Calculated properties

DFT-r2SCAN run on amorphous mixed oxide of indium, gallium and zinc in the atomic proportions 2:1:1, O atom (bonded to 3 In and 1 Zn; 3.36 Å from the defect) at an O vacancy (charge +2; the missing O was bonded to 3 In and 1 Zn; nearest metals In at 2.2 Å, In at 2.6 Å, Zn at 2.7 Å, In at 2.7 Å and In at 3.3 Å) (remark: such values missed their lab check; a learned potential made the glass; includes a lasting rearrangement of the glass) finished: NQCC C_Q for ¹⁷O = 2.69 MHz, EFG asymmetry parameter η = 0.34
transition-state theory on HSE06-D3(BJ)//r2SCAN+rVV10 run on H/Si(110) (1 H on each first-layer Si), reaction Si-H* + B2H6 → Si-B2H5* + H2, 1.25 nm² supercell, gas pressure 10 Pa (remark: r2SCAN+rVV10 missed its lab check on sticking probabilities; a lower path may exist) finished: Arrhenius activation energy E_a with the adsorbed state as initial state, T = 250 °C = 1.60 eV, log10 of the forward rate constant from the adsorbed state (s⁻¹) at 250 °C = -3.8, log k_b (base 10, backward reaction, s⁻¹) at 250 °C = 8.3, decadic logarithm of the reaction probability per incident molecule at 250 °C = -16.9
transition-state theory on r2SCAN+rVV10 run on amorphous SiO2 with 4.1 OH per nm², reaction O-Si(nPr)Cl2* + H2O → O-Si(nPr)Cl(OH)* + HCl (co-reactant's ligand exchange; following O-H* + Si(nPr)Cl3 → O-Si(nPr)Cl2* + HCl; the grafted Si is bonded to one O of the surface), 1.45 nm² cell (remark: this method missed its lab check on barriers; a lower path may exist; one patch of a glass that a learned potential made) finished: log₁₀ of the first-order rate constant for reaction from the adsorbed state, in s⁻¹, at 300 °C = 4.6, log₁₀ of the first-order rate constant for reaction from the adsorbed state, in s⁻¹, at 400 °C = 5.6
HISS run on Cl on O's site in amorphous In-Ga-Zn oxide (In:Ga:Zn = 1:3:2), mean over sites (remark: a learned potential made the glass; not checked against measurements; some of its traps are shallow in r2SCAN, and may ionise in a larger cell) finished: charge-state transition level (+1/-1) under the CBM = 0.09 eV
r2SCAN+rVV10 run on clean (110) surface of InP, reaction AsH2C(CH3)3(g) → AsHC(CH3)3* + H* (dissociative adsorption; AsHC(CH3)3 goes to the In atom and H to the P atom) at two top atoms that surface each other across a trough (bare In and bare P), simulation box cross-sectional area: 1.47 nm2 finished: TS bond length of the new As-In bond = 2.68 Å, TS bond length of the new H-P bond = 1.64 Å, saddle-point distance R(As···H) of the bond broken in the reaction = 1.92 Å, lower bound on the imaginary frequency of the transition state = 455 cm-1
rev-vdW-DF2 run on the reaction Ru(EtCp)(dmpd)* + O* → Ru(CH3C(CH)CHC(CH2)CH3)(EtCp)* + OH* on Ru(0001), dmpd: 2,4-dimethylpentadienyl finished: C-H bond length in the transition state (breaking bond) = 1.44 Å, H-O bond length in the transition state (forming bond) = 1.24 Å, ν‡ (magnitude of the imaginary frequency, fixed slab) = 1378 cm-1, Bader charge on the adsorbate in the transition state (net) = -0.64 e, ZPE difference between transition state and initial state = -0.12 eV
binary-encounter-Bethe (BEB) theory on Hartree-Fock orbitals with an ωB97M-V threshold run on gaseous ZrCpMe2, name: (cyclopentadienyl)dimethylzirconium (remark: not checked against measurements; Hartree-Fock's electronic state may differ from DFT's) finished: total electron ionization cross section at 8 eV = 0.411 Å², total electron ionization cross section at 10 eV = 1.05 Å², total electron ionization cross section at 12 eV = 2.51 Å², total electron ionization cross section at 15 eV = 4.81 Å², total electron ionization cross section at 20 eV = 9.59 Å², total electron ionization cross section at 30 eV = 16.1 Å²
ωB97M-V//ωB97X-D3(BJ) run on gaseous MoF2Cl2, name: dichlorodifluoromolybdenum (remark: the singlet is spin-contaminated, so the true gap is probably about twice this) finished: ΔE_elec(singlet − triplet) = 0.33 eV
r2SCAN+rVV10 run on vacuum-separated HfO2 (111) slab containing 5 cation planes and constructed from the cubic structure (space group Fm-3m), at +1.5% biaxial strain, bare, held to its symmetry (remark: not checked against measurements; keeps its phase only while its symmetry is held; the k-mesh can miss a band edge) finished: two-surface average ionization energy (IE) = 7.07 eV, electron affinity averaged over both surfaces = 2.62 eV, theoretical band gap E_g (counting any surface states) = 4.45 eV
DFT-PBEsol run on RuAl intermetallic in Pm-3m, #221, (2 -1 1) surface, unreconstructed, vicinal to Al-ended (100), lowest-energy edge termination in PBEsol at midway chemical potentials, whose least coordinated atom is Al with 6 neighbours, stoichiometric (remark: not checked against measurements) finished: surface energy σ (chemical potentials midway between the pure elements' limits) = 2.12 J m⁻²
one-shot HSE06 on r2SCAN+rVV10 orbitals and geometries run on unsupported 6-cation-layer Hf0.5Zr0.5O2 (001) slab cleaved from the tetragonal P42/nmc phase, 2 peroxo-type O adatom(s) per 26 Å² surface cell on each side, layer-by-layer Hf/Zr ordering, indices of the 3.6 × 3.6 × 5.2 Å bulk cell (remark: this method missed its lab check; the k-mesh can miss a band edge) finished: ionization energy from the bulk VBM averaged over both surfaces = 10.11 eV
rev-vdW-DF2 run on CH3(ads) on nitrogen-terminated ε-TaN(10-11) finished: change in zero-point energy upon adsorption = 0.11 eV, Bader net charge Q_ads = -0.50 e, work function shift on adsorption at 1 adsorbate per 1.12 nm² = 0.12 eV, upper end of the adsorbate's harmonic vibrational spectrum = 2992 cm-1
DFT-r2SCAN run on wurtzite GaN in P63mc, vacancy of Ga next to a vacancy of N, net spin 2 μB at charge +2 and 1 μB at charge +1 (remark: such values missed their lab check) finished: lattice relaxation energy in charge state +2, starting from the relaxed structure of charge state +1 = 0.38 eV, electron–phonon coupling strength (Huang–Rhys factor) in charge state +2, from the geometry of charge state +1 = 9.4, 1D effective phonon energy ħΩ, charge +2, +2/+1 CCD = 30 meV, lattice relaxation energy in charge state +1, starting from the relaxed structure of charge state +2 = 0.37 eV, electron–phonon coupling strength (Huang–Rhys factor) in charge state +1, from the geometry of charge state +2 = 8.2, 1D effective phonon energy ħΩ, charge +1, +2/+1 CCD = 34 meV
rev-vdW-DF2 run on splitting of CHCCH* into CHC* and CH* on the TaSi2(10-12) surface with silicon as the outermost layer (remark: the surface itself rearranges) finished: breaking C–C bond length in the transition state = 1.93 Å, ν‡ (magnitude of the imaginary frequency, fixed slab) = 283 cm-1, Bader charge on the adsorbate in the transition state (net) = -2.83 e, ZPE difference between transition state and initial state = -0.07 eV
LDA on r2SCAN+rVV10 geometries run on a free-standing (010) film of 4 cation layers cut from monoclinic (P21/c) ZrO2, bare (remark: not checked against measurements; the film left that phase as it relaxed, and what it became depends on the search) finished: slab energy in excess of the bulk crystal divided by the total area of both surfaces = 1.414 J m⁻², relative energy with the bulk monoclinic (P21/c) phase set to zero = 591.3 meV per cation, absolute vacuum-level difference between the two surfaces = 0.00 eV
ωB97X-D3(BJ) run on gaseous PH2(OEt)⁺, doublet, cation of: ethoxyphosphine finished: energy of zero-point vibrations = 2.424 eV